Computed values

BaSiF6 (Fm-3m)
functional: DFT-LDA
remark: doubtful: it includes the strain energy of another functional's geometry
formation energy: -3.7 eV per atom
lab value: BaSiF6 (R-3m): formation enthalpy -2894 kJ/mol (298 K)

NaSbS (P21/m)
functional: MACE-MPA-0 (machine-learned potential)
average volume per atom: 30 Å³/atom